First-principles data

When a gain peak (mostly the umbrella of CH3 bonded to Si) in the infrared difference spectrum (after less before, reacting groups only, field normal to the surface, 20 cm-1 line width) of the step O-H* + SiMe3(NMe2) → O-SiMe3* + HNMe2 on (0001) surface of α-quartz SiO$_{2}$ bearing 9.7 geminal silanols per nm² (cell area 1.4 nm²) is calculated with r2SCAN+rVV10 (remark: such values missed their lab check in r2SCAN+rVV10; the product may have lower forms), the harmonic wavenumber is 1274 cm-1.